| Formula | Space group | System | Functional | Remark | Result |
|---|---|---|---|---|---|
| gas-phase ion-pair formation e⁻ + 1-C6H12 → CH3CH2CHCH2CHCH2⁺ + H⁻ + e⁻ | - | parent molecule: 1-hexene | PBE0-D3(BJ)//ωB97X-D3(BJ) | not checked against measurements | thermochemical reaction threshold ΔE(0 K) 10.12 eV |
| unsupported 2-cation-layer ZrO2 (-111) slab cleaved from the monoclinic P21/c phase | - | unpassivated | HSE06 on r2SCAN+rVV10 geometries | this method missed its lab check; the k-mesh can miss a band edge | ionization energy (IE) from the bulk VBM to the mean vacuum level of the two faces 7.67 eV |
| H_O defect, a single H in place of O, in a-InGaZnO4 | - | mean over 3 sites with 1 In + 2 Ga + 1 Zn around the site | HSE06 hybrid DFT | a learned potential made the glass; not checked against measurements; in r2SCAN it would probably ionise first at some sites | smallest single-jump barrier for metal-bonded H to form a hydroxyl group, charge state +1 1.46 eV |
| CuAu-ordered GaAlAs2 | P-4m2 | Zr on Ga's site, an ordered alloy | DD-RSH-CAM | a charge may not be stable; this method missed its lab check | lowest charge state that is stable -1 e |
| complex-formation step [In(HO2)2(H2O)4]⁺ + HO2⁻ → [In(HO2)3(H2O)3] + H2O in aqueous medium | - | ligand, in any protonation state: peroxide | ωB97M-V/SMD//B3LYP-D4 with 12 explicit outer waters | this method missed its lab check; the method's mean absolute error on like measurements is 1.8 log units; a structure keeps a stray imaginary mode | log₁₀ K_bind (25 °C) 2.8; ΔG°_rxn(25 °C) -16.0 kJ/mol |
| a parallel bilayer of PtS2 on GaS sliding from AbbA BcA to AbbA CaB stacking | - | sites lettered from the bottom, anions in capitals, strained to a common lattice | DFT-LDA | not checked against measurements; the LDA lacks long-range dispersion | interlayer binding energy (in AbbA BcA stacking) 10.77 meV/Å² |
| gaseous La(iPrCp) | - | name: (isopropylcyclopentadienyl)lanthanum | ωB97M-V//ωB97X-D3(BJ) | not checked against measurements; a ground state's spin is unsure; spin-contaminated | adiabatic ionization potential with rearrangement of the cation 4.56 eV; vertical electron affinity (VEA) 0.52 eV; adiabatic electron affinity EA_ad 0.55 eV |
| hydrogen interstitial (H_i) in a-In-Ga-Zn-O with In:Ga:Zn = 1:2:1 | - | 171-atom supercell, sample 5 | HSE06 hybrid DFT | a learned potential made the glass; the activation energy is too high, to judge by measurements; the highest saddle's energy is only estimated | percolation threshold energy for long-range hopping above the most stable site, charge state +1 1.16 eV |
| elementary step CCCH2CHO* + * → CH2CHO* + C2* on W(110) | - | - | harmonic transition-state theory on rev-vdW-DF2 | this method missed its lab check on barriers | log10(kf/s⁻¹) at 200 °C 6.8; log10(kf/s⁻¹) at 300 °C 7.9; log10(kf/s⁻¹) at 400 °C 8.7; 300 °C reverse rate constant per site at unit coverages, log10(k/s⁻¹) 3.6 |
| Ru(0001) with one Ru atom 4.2 Å below the surface replaced by Ta | - | - | rev-vdW-DF2 | - | Ta z-coordinate relative to the top atoms of the clean slab (positive towards vacuum) -4.18 angstrom; deviation of the tantalum atom from the regular lattice position 0.01 angstrom; shortest Ta–Ru distance 2.69 angstrom; Bader charge on Ta 1.22 e; largest shift in a host atom's position 0.06 angstrom |
| reaction H2O + Sn(OH)2(CH3)(OSn(OH)3) → Sn(OH)3(CH3) + Sn(OH)4 in aqueous solution | - | purely implicit solvation in pure water, undissociated molecules at 1 M | LC-ωPBE-D3(BJ)/SMD//B3LYP-D4 | checked against only a few measurements | ΔG_rxn at 25 °C -6.7 kJ/mol |
| surface reaction AlH(ads) → Al(ads) + H(ads) on Al/Ni-terminated NiAl(110) | - | - | RPBE//rev-vdW-DF2 | - | forward barrier Ea,fwd, referenced to the adsorbed reactant 0.70 eV |
| amorphous In2O3 | - | metal atom (of those within 4 Å) whose 1s level changes most at interstitial H (charge +1) | r2SCAN meta-GGA | such values missed their lab check, which had only other elements; a learned potential made the glass; some sites aren't minima in HSE06; some sites include a lasting rearrangement of the glass | ¹¹⁵In C_Q magnitude (mean of 16 In sites) 204 MHz; smallest ¹¹⁵In NMR quadrupolar coupling magnitude C_Q among 16 sites where the atom in question is indium 81 MHz; maximum magnitude of the ¹¹⁵In quadrupolar coupling constant C_Q over 16 In sites 285 MHz; ¹¹⁵In C_Q magnitude std. dev. (1σ, 16 In sites) 61 MHz; average magnitude of C_Q = e²qQ/h for ¹¹⁵In over the 8 sites with In–O coordination number 5 219 MHz; average magnitude of C_Q = e²qQ/h for ¹¹⁵In over the 7 sites with In–O coordination number 6 185 MHz |
| amorphous SiO2 slab bearing 4.1 OH per square nanometer of surface | - | band of the bend of OH bonded to Si (mixed with the Si-O stretch of OH bonded to Si; motion of the slab's own bonds; the lower in wavenumber of 2 such; one mode per cell) at the reacting site before the step O-H* + Si(nPr)Cl3 → O-Si(nPr)Cl2* + HCl, in-plane cell area of 1.5 nm² | rev-vdW-DF2 | such values missed their lab check in r2SCAN+rVV10; one small patch, and a learned potential made the glass; less sure, as it couples to atoms that were held | harmonic normal-mode frequency 817 cm-1 |
| the aqueous cleavage of the Si-O bond of Si(OSiH3)(OH)2-OSiH3 (a cluster model of SiO2) by HF with HCl | - | 3 further explicit waters, etchant at 1 mol/L, its parts already together, associative path | ωB97M-V/SMD//B3LYP-D4 | this method missed its lab check | gas-phase electronic component of the free-energy barrier at 25 °C -46.8 kJ/mol; ΔΔG‡_solv (continuum model, 25 °C) 36.2 kJ/mol; zero-point energy contribution to the Gibbs free energy of activation at 25 °C 9.4 kJ/mol; finite-temperature enthalpy correction to the Gibbs free energy barrier (without ZPVE) at 25 °C -1.8 kJ/mol; ΔG‡ − ΔH‡ at 25 °C (entropic term, −TΔS‡) 62.0 kJ/mol |
| cubic Rh (rhodium) | Fm-3m, cubic | lead replacing rhodium at the intrinsic stacking fault on the (111) plane | r2SCAN meta-GGA | this method missed its lab check | Δγ per 1% of sites (dilute random solution estimate) -7.4 mJ/m² |
| gas-phase dissociative electron attachment e⁻ + SiH(NEt2) → SiH⁻ + NEt2 | - | - | B2GP-PLYP-D3(BJ)//ωB97X-D3(BJ) | not checked against measurements | thermochemical reaction threshold ΔE(0 K) 2.89 eV |
| the gas-phase dissociative ionization e⁻ + 1,2,4,5-C6H2F4 → C6H2F3 (SMILES Fc1[c]cc(F)c(F)c1) + F⁺ + 2 e⁻ | - | parent molecule: 1,2,4,5-tetrafluorobenzene | PBE0-D3(BJ)//ωB97X-D3(BJ) | - | thermochemical reaction threshold ΔE(0 K) 22.69 eV |
| amorphous oxide of Ga and Zn in the atomic ratio 5:1 | - | O atom (neighbours Ga at 1.84 Å (which has 4 O), Ga at 1.91 Å (4 O), Zn at 2.15 Å (4 O); 1.6 Å from the defect) at an O vacancy (charge +1; the missing O was bonded to 3 Ga; nearest metals Ga at 1.6 Å, Ga at 2.0 Å, Ga at 2.1 Å, Zn at 3.1 Å and Ga at 3.1 Å) | LAK on r2SCAN geometries | not checked against measurements; a learned potential made the glass; this form is never the stable one in HSE06 | A_iso(¹⁷O) -51.8 MHz; smallest-magnitude ¹⁷O A-tensor principal component -42.0 MHz; ¹⁷O HFC tensor principal value of intermediate magnitude -42.4 MHz; principal value of A(¹⁷O) with the largest magnitude -71.1 MHz |
| amorphous oxide with a metal composition of In:Ga:Zn = 1:3:2 | - | O atom (neighbours Zn at 1.95 Å (which has 4 O), Zn at 2.04 Å (4 O), In at 2.10 Å (5 O), In at 2.14 Å (6 O)), no defects, quench #2, broadening = 1 eV, energy calibrated to expt. ZnO peak | r2SCAN with a full core hole | not checked against measurements; a learned potential made the glass | O K-edge XAS peak cross-section (1st of 4 peaks) 0.96 Mb; maximum cross-section σ_max of O K-edge absorption peak 2 of 4 0.89 Mb; photoabsorption cross-section σ at the 3rd of 4 O K-edge peaks 0.71 Mb; peak absorption cross section σ_peak at the oxygen K edge (4th peak out of 4) 0.39 Mb |
| Si(100)-(2×1), with one H on each dimer atom | - | reaction Si-H* + SiHCl3 → Si-SiHCl2* + HCl, 1.18 nm² cell | rev-vdW-DF2//r2SCAN+rVV10 | r2SCAN+rVV10 missed its lab check on barriers | energy barrier with respect to the adsorbed state 1.80 eV; ΔETS (vs. separated reactants) 1.49 eV |
| ZnF2(110) | - | reaction Zn(HCOO)* + F* → Zn vacancy + ZnF(HCOO)(g) at a top Zn atom (originally bonded to 5 F), 1.65 nm² cell | rev-vdW-DF2//r2SCAN+rVV10 | not checked against measurements | E_des of the etch product 3.50 eV |
| gaseous P(OMe)3 | - | name: trimethoxyphosphine | ωB97M-V//ωB97X-D3(BJ) | - | change in cation energy upon geometry optimization from the neutral structure -1.04 eV |
| an isolated pair of neutral Ca and Pt atoms | - | lowest electronic state found, spin-unrestricted | scalar-relativistic r2SCAN | - | net unpaired electron count at an internuclear distance of 0.7 Å 0.00; net unpaired electron count at an internuclear distance of 0.8 Å 0.00; net unpaired electron count at an internuclear distance of 0.9 Å 0.00; net unpaired electron count at an internuclear distance of 1 Å 0.00; net unpaired electron count at an internuclear distance of 1.1 Å 0.00; net unpaired electron count at an internuclear distance of 1.2 Å 0.00 |